magnesium oxide (MgO4) (space group P2/m) / rVV10 / ⟨dNN⟩ (Mg site, 10-fold coordination) 2.273 Å